Computed values

antipolar orthorhombic (Pbca) ZrO2 with Zn on 3.12% of the cation sites and compensating vacancies on 1.56% of the O sites, clamped to the polar phase's (111) plane at 0% biaxial strain, in its own lowest orientation, one quasi-random Zr31ZnO63 cell by r2SCAN+rVV10 (remark: not checked against measurements) → theoretical band gap (counting any defect levels) 3.93 eV
polar orthorhombic (Pca21) Hf0.5Zr0.5O2 with La on 6.25% of the cation sites and W on 3.12% of the cation sites, stress-free, one quasi-random Zr15Hf14La2WO64 cell by DFT-HSE06 (remark: not checked against measurements) → theoretical band gap (counting any defect levels) 4.22 eV